Relaxed structures from a DFT study of W on Si's site at the Si core of the Frank partial of vacancy type in SiC (P63mc)

They can include metastable forms and reference structures, such as a clean host or a free molecule. Learned potentials proposed many of the starting structures, and made any amorphous part.

The defect in the perfect supercell (C384Si383W, charge -1, net moment 3 μB), relaxed in r2SCAN:
768
Lattice="15.992 -20.1532 0 15.992 20.1532 0 0 0 12.3107" pbc="T T T"
C 15.969 -18.15 -0.001
Si 17.764 -17.663 -0.001
C 17.781 -15.736 0
Si 15.997 -15.126 0
C 10.659 -13.227 0
C 15.992 -13.228 0
C 21.324 -13.227 0
Si 14.216 -12.598 0
Si 19.545 -12.598 0
C 8.884 -10.702 0
C 14.215 -10.701 0
C 19.546 -10.701 0
Si 10.661 -10.078 0
Si 15.993 -10.079 0
Si 21.322 -10.08 0
C 10.662 -8.189 0
C 15.992 -8.189 0
C 21.323 -8.19 0
Si 7.11 -7.56 0
Si 12.439 -7.559 0
Si 17.769 -7.56 0
Si 23.099 -7.559 0
C 7.113 -5.667 0
C 12.44 -5.664 0
C 17.769 -5.664 0
C 23.098 -5.665 0
Si 5.335 -5.043 0
Si 10.663 -5.04 0
Si 15.993 -5.041 0
Si 21.322 -5.041 0
Si 26.652 -5.039 0
C 5.339 -3.158 0
C 10.665 -3.152 0
C 15.993 -3.152 0
C 21.32 -3.152 0
C 26.649 -3.152 0
Si 3.559 -2.524 0
Si 8.887 -2.52 0
Si 14.216 -2.521 0
Si 19.545 -2.521 0
Si 24.874 -2.52 0
C 30.029 -0.672 0
C 3.572 -0.637 0
C 8.891 -0.626 0
C 14.217 -0.626 0
C 19.543 -0.626 0
C 24.865 -0.626 0
Si 5.337 -0.006 0
Si 10.664 -0.002 0
Si 15.992 -0.002 0
Si 21.319 -0.002 0
Si 26.645 -0.004 0
C 5.333 1.886 0
C 10.665 1.886 0
C 15.992 1.887 0
C 21.32 1.887 0
C 26.647 1.887 0
Si 7.107 2.516 0
Si 12.439 2.517 0
Si 17.768 2.518 0
Si 23.098 2.517 0
Si 28.429 2.518 0
C 7.111 4.412 0
C 12.44 4.412 0
C 17.769 4.412 0
C 23.098 4.412 0
C 28.429 4.416 0
Si 5.332 5.035 0
Si 10.662 5.035 0
Si 15.992 5.036 0
Si 21.322 5.036 0
Si 26.654 5.036 0
C 10.662 6.925 0
C 15.992 6.925 0
C 21.322 6.925 0
Si 8.884 7.555 0
Si 14.215 7.556 0
Si 19.546 7.556 0
Si 24.876 7.556 0
C 19.546 9.45 0
C 8.884 9.45 0
C 14.215 9.45 0
Si 10.661 10.074 0
Si 15.992 10.075 0
Si 21.324 10.073 0
C 10.66 11.962 0
C 15.992 11.962 0
C 21.325 11.96 0
Si 12.437 12.594 0
Si 17.768 12.597 0
C 12.436 14.486 0
C 17.769 14.492 0
Si 15.992 15.132 0
C 15.992 17.043 0
Si 14.175 17.631 0
W 16.029 20.089 0
Si 15.089 -17.617 1.542
Si 13.324 -15.112 1.542
Si 18.658 -15.119 1.535
C 13.323 -13.222 1.539
C 18.659 -13.225 1.541
Si 11.549 -12.595 1.539
Si 16.881 -12.598 1.538
C 11.549 -10.7 1.539
C 16.881 -10.701 1.539
C 22.211 -10.702 1.539
Si 7.996 -10.079 1.539
Si 13.327 -10.079 1.538
Si 18.657 -10.08 1.539
C 7.997 -8.191 1.539
C 13.327 -8.189 1.539
C 18.657 -8.19 1.539
C 23.987 -8.191 1.539
Si 9.774 -7.559 1.539
Si 15.104 -7.559 1.539
Si 20.434 -7.56 1.539
Si 25.764 -7.559 1.539
C 9.776 -5.665 1.539
C 15.105 -5.664 1.539
C 20.434 -5.664 1.539
C 25.763 -5.665 1.539
Si 7.999 -5.04 1.539
Si 13.328 -5.04 1.539
Si 18.657 -5.041 1.539
Si 23.987 -5.04 1.539
C 2.683 -3.169 1.542
C 8.002 -3.153 1.539
C 13.329 -3.152 1.539
C 18.657 -3.152 1.539
C 23.984 -3.152 1.539
C 29.308 -3.164 1.548
Si 6.223 -2.52 1.539
Si 11.552 -2.521 1.539
Si 16.881 -2.521 1.539
Si 22.209 -2.521 1.539
Si 27.535 -2.518 1.543
C 6.23 -0.627 1.54
C 11.554 -0.626 1.538
C 16.88 -0.626 1.538
C 22.205 -0.626 1.539
Si 2.679 0.005 1.535
Si 8 -0.002 1.54
Si 13.328 -0.002 1.538
Si 18.656 -0.002 1.538
Si 23.982 -0.003 1.54
Si 29.283 -0.001 1.549
C 2.673 1.893 1.548
C 8.001 1.887 1.539
C 13.329 1.887 1.539
C 18.656 1.887 1.539
C 23.983 1.887 1.539
C 29.303 1.89 1.544
Si 4.442 2.518 1.543
Si 9.774 2.517 1.538
Si 15.104 2.518 1.539
Si 20.433 2.518 1.539
Si 25.762 2.517 1.539
C 4.448 4.415 1.539
C 9.775 4.412 1.539
C 15.104 4.412 1.539
C 20.433 4.412 1.539
C 25.762 4.413 1.539
Si 7.996 5.035 1.539
Si 13.327 5.036 1.539
Si 18.657 5.036 1.539
Si 23.988 5.036 1.539
C 7.997 6.925 1.539
C 13.327 6.925 1.539
C 18.657 6.925 1.539
C 23.987 6.925 1.539
Si 6.219 7.555 1.539
Si 11.55 7.556 1.539
Si 16.88 7.556 1.539
Si 22.211 7.556 1.539
C 16.881 9.45 1.538
C 22.211 9.45 1.539
C 11.55 9.45 1.539
Si 7.995 10.074 1.539
Si 13.327 10.075 1.539
Si 18.657 10.075 1.538
C 13.327 11.963 1.539
C 18.658 11.963 1.538
Si 15.104 12.597 1.537
Si 20.437 12.592 1.539
C 15.103 14.492 1.537
C 20.441 14.482 1.539
Si 13.322 15.11 1.543
Si 18.665 15.107 1.54
C 15.095 -15.72 1.55
C 27.504 -0.626 1.557
Si 16.903 17.613 1.578
C 0.98 -0.692 1.702
C 15.988 -18.264 3.079
Si 17.77 -17.637 3.075
C 17.767 -15.737 3.077
Si 15.991 -15.111 3.08
C 10.659 -13.227 3.078
C 15.993 -13.221 3.08
C 21.324 -13.228 3.078
Si 14.215 -12.596 3.078
Si 19.546 -12.598 3.078
C 8.884 -10.702 3.078
C 14.215 -10.7 3.078
C 19.546 -10.701 3.078
Si 10.662 -10.078 3.078
Si 15.993 -10.079 3.078
Si 21.323 -10.08 3.078
C 10.662 -8.19 3.078
C 15.992 -8.189 3.078
C 21.322 -8.19 3.078
Si 7.109 -7.559 3.078
Si 12.439 -7.559 3.078
Si 17.769 -7.559 3.078
Si 23.099 -7.56 3.078
C 7.111 -5.666 3.078
C 12.44 -5.664 3.078
C 17.769 -5.664 3.078
C 23.098 -5.665 3.078
Si 5.334 -5.04 3.078
Si 10.663 -5.04 3.078
Si 15.993 -5.041 3.078
Si 21.322 -5.041 3.078
Si 26.651 -5.041 3.079
C 5.339 -3.154 3.079
C 10.666 -3.152 3.078
C 15.993 -3.152 3.077
C 21.32 -3.152 3.078
C 26.646 -3.155 3.081
Si 3.564 -2.512 3.079
Si 8.888 -2.52 3.078
Si 14.216 -2.521 3.077
Si 19.544 -2.521 3.078
Si 24.872 -2.521 3.08
C 3.589 -0.622 3.088
C 8.893 -0.626 3.078
C 14.217 -0.626 3.077
C 19.542 -0.626 3.078
C 24.859 -0.626 3.084
C 30.2 -0.628 3.08
Si 0.001 -0.004 3.113
Si 5.347 -0.001 3.084
Si 10.665 -0.002 3.078
Si 15.992 -0.002 3.077
Si 21.319 -0.002 3.078
Si 26.635 -0.001 3.086
C 5.34 1.888 3.079
C 10.665 1.887 3.078
C 15.993 1.887 3.077
C 21.319 1.887 3.078
C 26.643 1.889 3.082
Si 7.111 2.516 3.078
Si 12.44 2.517 3.078
Si 17.768 2.518 3.077
Si 23.097 2.518 3.078
Si 28.423 2.518 3.079
C 7.111 4.413 3.079
C 12.44 4.412 3.078
C 17.769 4.412 3.078
C 23.097 4.413 3.078
C 28.424 4.415 3.08
Si 5.331 5.034 3.077
Si 10.662 5.035 3.078
Si 15.992 5.036 3.078
Si 21.322 5.036 3.078
Si 26.651 5.036 3.079
C 10.662 6.924 3.077
C 15.992 6.924 3.077
C 21.322 6.925 3.078
Si 8.884 7.555 3.078
Si 14.215 7.556 3.077
Si 19.546 7.556 3.077
Si 24.876 7.556 3.078
C 8.884 9.45 3.078
C 14.215 9.45 3.077
C 19.546 9.45 3.077
Si 10.661 10.073 3.078
Si 15.992 10.075 3.077
Si 21.323 10.074 3.078
C 10.66 11.961 3.078
C 15.992 11.962 3.077
C 21.324 11.961 3.079
Si 12.437 12.592 3.079
Si 17.77 12.594 3.078
C 12.434 14.483 3.08
C 17.77 14.485 3.079
Si 15.989 15.105 3.084
C 15.986 16.982 3.092
Si 14.214 17.63 3.078
Si 15.102 -17.634 4.617
C 15.101 -15.737 4.618
Si 13.325 -15.117 4.617
Si 18.656 -15.12 4.615
C 13.326 -13.226 4.617
C 18.658 -13.228 4.617
Si 11.55 -12.597 4.616
Si 16.881 -12.596 4.617
C 11.55 -10.701 4.616
C 16.881 -10.7 4.617
C 22.211 -10.703 4.617
Si 7.996 -10.079 4.617
Si 13.327 -10.079 4.616
Si 18.658 -10.079 4.617
C 7.997 -8.19 4.617
C 13.327 -8.189 4.617
C 18.657 -8.189 4.617
C 23.987 -8.191 4.616
Si 9.774 -7.559 4.617
Si 15.104 -7.559 4.616
Si 20.434 -7.56 4.616
Si 25.764 -7.56 4.617
C 9.776 -5.665 4.617
C 15.105 -5.664 4.616
C 20.433 -5.665 4.616
C 25.762 -5.667 4.617
Si 7.999 -5.04 4.617
Si 13.328 -5.04 4.617
Si 18.657 -5.041 4.616
Si 23.986 -5.041 4.617
C 2.668 -3.15 4.616
C 8.003 -3.152 4.617
C 13.329 -3.152 4.616
C 18.656 -3.152 4.616
C 23.983 -3.153 4.617
C 29.314 -3.155 4.618
Si 6.225 -2.519 4.617
Si 11.553 -2.52 4.616
Si 16.88 -2.521 4.616
Si 22.208 -2.521 4.617
Si 27.538 -2.521 4.617
C 0.891 -0.627 4.641
C 6.237 -0.626 4.622
C 11.556 -0.626 4.616
C 16.879 -0.626 4.616
C 22.202 -0.626 4.618
C 27.533 -0.626 4.619
Si 2.673 -0.004 4.614
Si 8.005 -0.002 4.619
Si 13.329 -0.002 4.616
Si 18.655 -0.002 4.616
Si 23.978 -0.002 4.619
Si 29.314 -0.003 4.616
C 2.665 1.886 4.617
C 8.003 1.887 4.617
C 13.329 1.887 4.616
C 18.656 1.887 4.616
C 23.981 1.888 4.618
C 29.313 1.888 4.617
Si 4.442 2.514 4.614
Si 9.776 2.517 4.617
Si 15.104 2.518 4.616
Si 20.432 2.518 4.616
Si 25.76 2.519 4.618
C 4.443 4.412 4.616
C 9.776 4.413 4.617
C 15.105 4.412 4.616
C 20.433 4.412 4.616
C 25.76 4.414 4.617
Si 7.997 5.035 4.617
Si 13.327 5.036 4.616
Si 18.657 5.036 4.616
Si 23.986 5.037 4.617
C 7.997 6.925 4.617
C 13.327 6.924 4.616
C 18.657 6.925 4.616
C 23.986 6.926 4.617
Si 6.219 7.554 4.617
Si 11.55 7.555 4.616
Si 16.88 7.556 4.616
Si 22.211 7.556 4.617
C 11.549 9.449 4.616
C 16.881 9.45 4.616
C 22.211 9.45 4.617
Si 7.995 10.073 4.616
Si 13.326 10.073 4.617
Si 18.658 10.075 4.617
C 13.325 11.959 4.617
C 18.658 11.961 4.617
Si 15.102 12.591 4.618
Si 20.435 12.595 4.616
C 15.099 14.48 4.62
C 20.436 14.489 4.617
Si 13.324 15.111 4.618
Si 18.658 15.116 4.616
Si 16.879 17.633 4.621
C 15.988 -18.264 6.155
Si 17.768 -17.641 6.155
C 17.768 -15.742 6.155
Si 15.991 -15.118 6.155
C 10.66 -13.227 6.155
C 15.993 -13.226 6.155
C 21.324 -13.229 6.155
Si 14.216 -12.597 6.155
Si 19.546 -12.599 6.155
C 8.884 -10.702 6.155
C 14.216 -10.701 6.155
C 19.546 -10.702 6.155
Si 10.662 -10.079 6.155
Si 15.993 -10.078 6.155
Si 21.322 -10.08 6.155
C 10.662 -8.19 6.155
C 15.992 -8.189 6.155
C 21.322 -8.191 6.155
Si 7.108 -7.558 6.155
Si 12.439 -7.559 6.155
Si 17.769 -7.559 6.155
Si 23.099 -7.56 6.155
C 7.11 -5.665 6.155
C 12.441 -5.664 6.155
C 17.769 -5.664 6.155
C 23.097 -5.666 6.155
Si 5.332 -5.038 6.155
Si 10.664 -5.04 6.155
Si 15.993 -5.041 6.155
Si 21.321 -5.041 6.155
Si 26.651 -5.041 6.155
C 5.335 -3.152 6.155
C 10.667 -3.152 6.155
C 15.993 -3.152 6.155
C 21.319 -3.153 6.155
C 26.648 -3.154 6.155
Si 3.557 -2.517 6.155
Si 8.89 -2.52 6.155
Si 14.217 -2.521 6.155
Si 19.544 -2.521 6.155
Si 24.873 -2.521 6.155
C 3.563 -0.625 6.155
C 8.898 -0.626 6.155
C 14.217 -0.626 6.155
C 19.54 -0.626 6.155
C 24.868 -0.626 6.155
C 30.202 -0.625 6.155
Si 0.001 0 6.155
Si 5.339 -0.003 6.155
Si 10.668 -0.002 6.155
Si 15.992 -0.002 6.155
Si 21.316 -0.002 6.155
Si 26.648 -0.002 6.155
C 5.334 1.887 6.155
C 10.667 1.887 6.155
C 15.993 1.887 6.155
C 21.318 1.887 6.155
C 26.647 1.888 6.155
Si 7.109 2.516 6.155
Si 12.441 2.518 6.155
Si 17.768 2.518 6.155
Si 23.095 2.519 6.155
Si 28.428 2.518 6.155
C 7.109 4.412 6.155
C 12.441 4.412 6.155
C 17.769 4.412 6.155
C 23.096 4.413 6.155
C 28.426 4.414 6.155
Si 5.329 5.033 6.155
Si 10.662 5.035 6.155
Si 15.992 5.036 6.155
Si 21.321 5.037 6.155
Si 26.652 5.037 6.155
C 10.662 6.924 6.155
C 15.992 6.924 6.155
C 21.321 6.925 6.155
Si 8.884 7.555 6.155
Si 14.215 7.555 6.155
Si 19.545 7.556 6.155
Si 24.876 7.556 6.155
C 8.884 9.45 6.155
C 14.215 9.448 6.155
C 19.546 9.45 6.155
Si 10.661 10.073 6.155
Si 15.992 10.073 6.155
Si 21.323 10.075 6.155
C 10.66 11.961 6.155
C 15.993 11.959 6.155
C 21.324 11.963 6.155
Si 12.437 12.592 6.155
Si 17.769 12.595 6.155
C 12.434 14.486 6.155
C 17.769 14.488 6.155
Si 15.99 15.111 6.155
C 15.989 16.995 6.155
Si 14.213 17.633 6.155
Si 15.102 -17.634 7.693
C 15.101 -15.737 7.692
Si 13.325 -15.117 7.694
Si 18.656 -15.12 7.696
C 13.326 -13.226 7.694
C 18.658 -13.228 7.694
Si 11.55 -12.597 7.694
Si 16.881 -12.596 7.693
C 11.55 -10.701 7.694
C 16.881 -10.7 7.693
C 22.211 -10.703 7.694
Si 7.996 -10.079 7.694
Si 13.327 -10.078 7.694
Si 18.658 -10.079 7.694
C 7.997 -8.19 7.694
C 13.327 -8.189 7.694
C 18.657 -8.189 7.694
C 23.987 -8.191 7.694
Si 9.774 -7.559 7.694
Si 15.104 -7.559 7.694
Si 20.434 -7.559 7.694
Si 25.764 -7.56 7.694
C 9.776 -5.665 7.694
C 15.105 -5.664 7.694
C 20.433 -5.665 7.694
C 25.761 -5.667 7.694
Si 7.999 -5.04 7.694
Si 13.328 -5.04 7.694
Si 18.657 -5.041 7.694
Si 23.986 -5.041 7.694
C 2.668 -3.15 7.694
C 8.003 -3.152 7.693
C 13.329 -3.152 7.694
C 18.656 -3.152 7.694
C 23.982 -3.153 7.693
C 29.314 -3.155 7.693
Si 6.225 -2.519 7.693
Si 11.553 -2.52 7.694
Si 16.88 -2.521 7.694
Si 22.208 -2.521 7.693
Si 27.538 -2.521 7.693
C 0.891 -0.628 7.669
C 6.237 -0.626 7.689
C 11.556 -0.626 7.695
C 16.879 -0.626 7.694
C 22.202 -0.626 7.692
C 27.533 -0.626 7.691
Si 2.673 -0.005 7.696
Si 8.005 -0.002 7.692
Si 13.329 -0.002 7.694
Si 18.655 -0.002 7.694
Si 23.978 -0.002 7.691
Si 29.314 -0.002 7.694
C 2.665 1.886 7.694
C 8.003 1.887 7.693
C 13.33 1.887 7.694
C 18.656 1.887 7.694
C 23.981 1.887 7.692
C 29.313 1.888 7.693
Si 4.442 2.514 7.696
Si 9.776 2.517 7.693
Si 15.104 2.518 7.694
Si 20.432 2.518 7.694
Si 25.76 2.519 7.692
C 4.443 4.412 7.695
C 9.776 4.413 7.694
C 15.105 4.412 7.694
C 20.433 4.412 7.694
C 25.76 4.414 7.693
Si 7.997 5.035 7.694
Si 13.327 5.036 7.694
Si 18.657 5.036 7.694
Si 23.986 5.037 7.694
C 7.997 6.925 7.694
C 13.327 6.924 7.694
C 18.657 6.925 7.694
C 23.986 6.926 7.694
Si 6.219 7.554 7.694
Si 11.55 7.555 7.694
Si 16.88 7.556 7.694
Si 22.211 7.556 7.694
C 11.549 9.449 7.694
C 16.881 9.45 7.695
C 22.211 9.45 7.694
Si 7.995 10.073 7.694
Si 13.326 10.073 7.694
Si 18.657 10.075 7.694
C 13.325 11.959 7.693
C 18.658 11.962 7.694
Si 15.102 12.591 7.693
Si 20.435 12.595 7.694
C 15.099 14.48 7.691
C 20.436 14.489 7.694
Si 13.324 15.111 7.693
Si 18.658 15.116 7.695
Si 16.879 17.633 7.689
C 15.987 -18.264 9.231
Si 17.77 -17.637 9.236
C 17.767 -15.737 9.234
Si 15.991 -15.111 9.23
C 10.659 -13.227 9.233
C 15.993 -13.221 9.23
C 21.324 -13.228 9.232
Si 14.215 -12.596 9.233
Si 19.546 -12.598 9.233
C 8.884 -10.702 9.232
C 14.215 -10.7 9.233
C 19.546 -10.701 9.232
Si 10.662 -10.078 9.233
Si 15.993 -10.079 9.233
Si 21.323 -10.08 9.233
C 10.662 -8.19 9.233
C 15.992 -8.189 9.233
C 21.322 -8.19 9.233
Si 7.109 -7.559 9.233
Si 12.439 -7.559 9.233
Si 17.769 -7.559 9.233
Si 23.099 -7.56 9.233
C 7.111 -5.666 9.232
C 12.44 -5.664 9.233
C 17.769 -5.664 9.233
C 23.098 -5.665 9.233
Si 5.334 -5.04 9.233
Si 10.664 -5.04 9.233
Si 15.993 -5.041 9.233
Si 21.322 -5.041 9.233
Si 26.651 -5.041 9.232
C 5.339 -3.154 9.231
C 10.666 -3.152 9.233
C 15.993 -3.152 9.233
C 21.32 -3.152 9.233
C 26.646 -3.155 9.23
Si 3.564 -2.512 9.232
Si 8.888 -2.52 9.233
Si 14.216 -2.521 9.233
Si 19.544 -2.521 9.233
Si 24.871 -2.521 9.231
C 3.589 -0.622 9.222
C 8.893 -0.626 9.232
C 14.217 -0.626 9.233
C 19.542 -0.626 9.233
C 24.859 -0.626 9.226
C 30.2 -0.628 9.23
Si 0.002 -0.004 9.196
Si 5.347 -0.002 9.226
Si 10.665 -0.002 9.233
Si 15.992 -0.002 9.233
Si 21.319 -0.002 9.232
Si 26.635 -0.001 9.224
C 5.34 1.888 9.231
C 10.665 1.887 9.233
C 15.993 1.887 9.233
C 21.319 1.887 9.233
C 26.643 1.889 9.229
Si 7.111 2.516 9.232
Si 12.44 2.517 9.233
Si 17.768 2.518 9.233
Si 23.097 2.518 9.232
Si 28.423 2.518 9.231
C 7.111 4.413 9.232
C 12.44 4.412 9.233
C 17.769 4.412 9.233
C 23.097 4.413 9.233
C 28.424 4.415 9.231
Si 5.331 5.034 9.233
Si 10.662 5.035 9.233
Si 15.992 5.036 9.233
Si 21.322 5.036 9.233
Si 26.651 5.036 9.232
C 10.662 6.924 9.233
C 15.992 6.924 9.233
C 21.322 6.925 9.233
Si 8.884 7.555 9.233
Si 14.215 7.556 9.233
Si 19.546 7.556 9.233
Si 24.876 7.556 9.233
C 8.884 9.45 9.233
C 14.215 9.45 9.233
C 19.546 9.45 9.233
Si 10.661 10.073 9.233
Si 15.992 10.075 9.233
Si 21.323 10.074 9.232
C 10.66 11.961 9.233
C 15.992 11.962 9.233
C 21.324 11.961 9.232
Si 12.437 12.592 9.232
Si 17.77 12.594 9.232
C 12.434 14.483 9.23
C 17.77 14.485 9.232
Si 15.989 15.106 9.227
C 15.986 16.982 9.219
Si 14.213 17.63 9.233
C 0.98 -0.691 10.608
Si 16.903 17.614 10.733
Si 15.089 -17.616 10.768
C 15.095 -15.72 10.761
Si 13.324 -15.111 10.769
Si 18.658 -15.119 10.776
C 13.323 -13.222 10.771
C 18.659 -13.225 10.77
Si 11.549 -12.595 10.772
Si 16.881 -12.598 10.772
C 11.549 -10.7 10.772
C 16.881 -10.701 10.772
C 22.211 -10.702 10.771
Si 7.996 -10.079 10.771
Si 13.327 -10.079 10.772
Si 18.657 -10.08 10.772
C 7.997 -8.191 10.771
C 13.327 -8.189 10.772
C 18.657 -8.19 10.772
C 23.987 -8.191 10.772
Si 9.774 -7.559 10.772
Si 15.104 -7.559 10.772
Si 20.434 -7.56 10.772
Si 25.764 -7.559 10.772
C 9.776 -5.665 10.771
C 15.105 -5.664 10.772
C 20.434 -5.664 10.772
C 25.763 -5.665 10.772
Si 7.999 -5.04 10.772
Si 13.328 -5.04 10.772
Si 18.657 -5.041 10.772
Si 23.987 -5.04 10.772
C 2.683 -3.169 10.768
C 8.002 -3.153 10.771
C 13.329 -3.152 10.772
C 18.657 -3.152 10.772
C 23.984 -3.152 10.771
C 29.308 -3.164 10.762
Si 6.223 -2.52 10.772
Si 11.552 -2.521 10.772
Si 16.881 -2.521 10.772
Si 22.209 -2.521 10.771
Si 27.534 -2.518 10.767
C 6.23 -0.627 10.77
C 11.554 -0.626 10.772
C 16.88 -0.626 10.772
C 22.205 -0.626 10.771
C 27.504 -0.626 10.753
Si 2.679 0.005 10.774
Si 8 -0.002 10.771
Si 13.328 -0.002 10.772
Si 18.656 -0.002 10.772
Si 23.982 -0.003 10.771
Si 29.282 -0.001 10.761
C 2.674 1.893 10.762
C 8.001 1.887 10.772
C 13.329 1.887 10.772
C 18.656 1.887 10.772
C 23.983 1.887 10.771
C 29.304 1.89 10.766
Si 4.442 2.518 10.768
Si 9.774 2.517 10.772
Si 15.104 2.518 10.772
Si 20.433 2.517 10.772
Si 25.762 2.517 10.771
C 4.448 4.415 10.771
C 9.775 4.412 10.772
C 15.104 4.412 10.772
C 20.433 4.412 10.772
C 25.762 4.413 10.772
Si 7.997 5.035 10.772
Si 13.327 5.036 10.772
Si 18.657 5.036 10.772
Si 23.988 5.036 10.772
C 7.997 6.925 10.772
C 13.327 6.925 10.772
C 18.657 6.925 10.772
C 23.987 6.925 10.772
Si 6.218 7.555 10.772
Si 11.55 7.556 10.772
Si 16.88 7.556 10.772
Si 22.211 7.556 10.772
C 16.881 9.45 10.772
C 22.211 9.45 10.771
C 11.55 9.45 10.772
Si 7.995 10.074 10.772
Si 13.327 10.075 10.772
Si 18.657 10.075 10.772
C 13.327 11.963 10.772
C 18.658 11.963 10.772
Si 15.104 12.597 10.774
Si 20.437 12.592 10.772
C 15.103 14.492 10.774
C 20.441 14.482 10.772
Si 13.322 15.11 10.768
Si 18.665 15.107 10.77
